Simulation summary

Q: What does r2SCAN give for CeCuSb₂ (space group P4/nmm, no. 129)?
A: The volume per atom is 24.3 Å3/atom.

Q: What does r2SCAN shifted to the HSE06 gap give for Ba₄N₄V (space group P-1, no. 2)?
A: The theoretical absorption onset relative to the band gap is 0.10 eV, the direct absorption edge (α = 10 μm⁻¹) is 0.60 eV, the linear absorption coefficient (direct transitions, 589 nm) is 9.2 per μm and the ideal solar cell efficiency for a 0.5 μm thick absorber with direct absorption only is 7.9 %.

Task: estimate the r2SCAN result for Au₃Gd₃InMg₂ (space group Amm2, no. 38).
Answer: mean net atomic charge of Gd from Bader analysis 1.52 e, mean net atomic charge of Mg from Bader analysis 1.43 e, mean net atomic charge of Au from Bader analysis -2.37 e and mean net atomic charge of In from Bader analysis -0.31 e

Task: estimate the HSE06 result for LiZrIrGe (space group F-43m).
Answer: theoretical minimum direct band gap 2.72 eV, theoretical E_gap with SO coupling 2.28 eV and theoretical smallest same-k valence-to-conduction gap with SOC 2.61 eV

Task: estimate the r2SCAN result for Cu₅Zn₃ (space group P4/mmm, no. 123).
Answer: resistivity–mean free path product along the worst axis 9.07 ×10⁻¹⁶ Ω m²

Task: estimate the r2SCAN+U result for CoF₆InLi (space group P4₂nm, no. 102).
Answer: absolute value of the nuclear quadrupole coupling constant of cobalt 100 MHz, frequency of the uppermost Co NQR line 21.5 MHz, principal component of the electric field gradient at the indium site 5.17 ×10²¹ V/m², EFG asymmetry parameter η at the In site 0.66, absolute value of the nuclear quadrupole coupling constant of indium 96.6 MHz and frequency of the uppermost In NQR line 15.5 MHz

Q: What does r2SCAN give for Cu₆HfY (space group Pmm2, no. 25)?
A: The formation enthalpy is -0.13 eV/atom.

Q: What does r2SCAN give for ZrTi2H4 (space group Fd-3m)?
A: The ε_1 at 633 nm is -14 and the imaginary part of the dielectric function at 633 nm is 20.

Q: What does r2SCAN give for AlIn₂Ir₂NiTi₃ (space group Amm2, no. 38)?
A: The mean ε2 over 800–2500 nm (interband only, no Drude term) is 32.

Task: estimate the r2SCAN+U result for AlCrO₆U (space group P-31c, no. 163).
Answer: principal component of the electric field gradient at the aluminum site 0.167 ×10²¹ V/m², EFG asymmetry parameter η at the Al site 0.00, absolute value of the nuclear quadrupole coupling constant of aluminum 0.593 MHz, frequency of the uppermost Al NQR line 0.178 MHz, principal component of the electric field gradient at the chromium site 0.67 ×10²¹ V/m² and EFG asymmetry parameter η at the Cr site 0.00

Q: What does r2SCAN give for H₂O₄PTl (space group P2₁/c, no. 14)?
A: The mean net atomic charge of Tl from Bader analysis is 0.86 e, the mean net atomic charge of H from Bader analysis is 0.67 e, the mean net atomic charge of P from Bader analysis is 3.87 e and the mean net atomic charge of O from Bader analysis is -1.52 e.

Q: What does r2SCAN+U give for BaF₄OV (space group Pca2₁, no. 29)?
A: The net magnetization is 0.14 μ_B/atom.